First-principles data

* α-tellurium(IV) oxide (space group P4$_1$2$_1$2, no. 92), $\mathrm{Nb_{Te}}$ center: r2SCAN niobium Bader net charge at a total defect charge of +1 2.79 e, niobium Bader net charge at a total defect charge of -1 2.81 e
* B-ditantalum pentoxide, $\mathrm{Nb_{Ta}}$ center: r2SCAN niobium Bader net charge at a total defect charge of 0 2.90 e, niobium Bader net charge at a total defect charge of -1 2.70 e
* bixbyite diindium trioxide (space group Ia$\bar{3}$, no. 206), $\mathrm{Nb_{In}}$ center, 24d site, 6-fold O coordination, mean distance 2.19 Å: r2SCAN niobium Bader net charge at a total defect charge of +2 2.86 e
* Aurivillius-phase strontium bismuth tantalum oxide (space group Cmc2$_1$, no. 36), $\mathrm{Nb_{Bi}}$ center: r2SCAN niobium Bader net charge at a total defect charge of +2 2.81 e